Computed values

compound  space group  measured  theory  result
rhombohedral Ag3S8  R-3, no. 148  -  DFT-PBE  cell volume per atom 21 A^3/atom
Pb5Ge3O11  P-6  Pb5Ge3O11 (P3): band gap 3.2 eV (single crystal, approximate)  DFT-HSE06  theoretical bandgap energy 3.4 eV
KAgAu2Se2  P3121  -  DFT-HSE06  cell volume per atom 31 A^3/atom
tetragonal TcFeK2S4  P4222, no. 93  -  r2SCAN+rVV10  cell volume per atom 23 A^3/atom
monoclinic MgSrTe2  P21/c, no. 14  -  r2SCAN+rVV10  crystal density 4.38 g/cm³; ΔE vs. competing phases 112 meV/atom; cohesion energy 3.62 eV atom⁻¹
triclinic Ba2TaO6B  P-1, no. 2  -  DFT-r2SCAN  cell volume per atom 15 A^3/atom
tetragonal Al3AuCe  I4mm, no. 107  -  DFT-r2SCAN  ΔHf -0.7 eV atom⁻¹
tetragonal VMg3O4  P4/mmm, no. 123  -  DFT-r2SCAN  crystal density 4.11 g/cm³; ΔE vs. competing phases 19 meV/atom; cohesion energy 5.42 eV atom⁻¹